Calculations on a Si atom (in C2H6ClO3Si; bonded to O, C and Cl, and to O of the surface) of the adsorbed product of the step O-SiMe2Cl* + O3 → O-SiMeCl(OOOMe)* (earlier: SiMe2Cl2 binds at O-H and loses Cl as HCl) on α-cristobalite SiO2(101) with 4.9 single silanols per nm² (coverage 0.61 per nm²) with r²SCAN+rVV10 (remark: the product may have lower forms) yield a bond length d(Si-O) of 1.68 Å, a bond length d(Si-C) of 1.83 Å, a bond length d(Si-Cl) of 2.04 Å, a bond length between adsorbate Si and surface O of 1.62 Å and a height above the topmost non-hydrogen atom of the adsorbate-free surface of 1.3 Å.